{"compound": "one Na adatom on free-standing monolayer 1H-MoS2 with a 21.8° pentagon-heptagon tilt boundary containing S-S bonds", "system": "adatom at its adsorption site, supercell with 120 sheet atoms", "method": "HSE06+rVV10 on r²SCAN+rVV10 geometries", "remark": "the cell has a second, opposite boundary; the spin state depends on the k-mesh", "highest filled level relative to the vacuum (on the atom's side) [eV]": -5.36, "lowest empty level relative to the vacuum (on the atom's side) [eV]": -4.98}